Simulation summary

Crystal, Space group, Theory, Remark, Net moment [μB/atom]
thallium antimonide (Tl3Sb), "Fm-3m, no. 225", r2SCAN meta-GGA, -, 0.00
Sr2RuIr3 intermetallic, "R-3m, no. 166", r2SCAN meta-GGA, -, 0.34
full-Heusler Rh2TiSn, -, r2SCAN meta-GGA, the magnetic order is undecided, 0.25
MgGa2, Imma, DFT (PBEsol), -, 0.00
scandium lead carbide (Sc3PbC), "Pm-3m, no. 221", DFT (PBEsol), -, 0.00
lutetium osmium silicide (LuOsSi), "Pnma, no. 62", r2SCAN meta-GGA, -, 0.00
La2TlH2, I4/mmm, r2SCAN meta-GGA, -, 0.00
sodium silver bismuth sulfide (NaAgBi2S4), "C2/m, no. 12", r2SCAN meta-GGA, -, 0.00
NbPdZn2 intermetallic, "Fm-3m, no. 225", r2SCAN meta-GGA, -, 0.00
niobium manganese boride (NbMn2B4), "Immm, no. 71", r2SCAN meta-GGA, -, 0.67
MgF2, Pa-3, HSE06 hybrid DFT, -, 0.00
calcium ruthenium phosphide (CaRu2P2), "I4/mmm, no. 139", r2SCAN meta-GGA, -, 0.00
RaCu2 intermetallic, "P6/mmm, no. 191", r2SCAN meta-GGA, -, 0.00
sodium silver telluride (Na3AgTe2), "Ibam, no. 72", rev-vdW-DF2, -, 0.00
Ni3Sb, I4/mmm, r2SCAN meta-GGA, -, 0.01
Tl5SbO4, "P2/m, no. 10", optB86b-vdW, -, 0.00
NaMg2Au intermetallic, "Fm-3m, no. 225", r2SCAN meta-GGA, -, 0.00
magnesium titanium carbide (MgTi2C), "P63/mmc, no. 194", r2SCAN meta-GGA, -, 0.00
Na2LaPdBi4 intermetallic, "P4/nmm, no. 129", r²SCAN+rVV10, -, 0.00
AgTeSe, "P-3m1, no. 164", r²SCAN+rVV10, -, 0.00
YbAg3 intermetallic, "Pm-3m, no. 221", DFT (PBE), -, 0.00
Ti3Ta2Sb, P4/mmm, r2SCAN meta-GGA, -, 0.00
BaSb2F12, P-1, HSE06+D3, -, 0.00
Sc2Al2SiC3O2, "P3m1, no. 156", r2SCAN meta-GGA, -, 0.00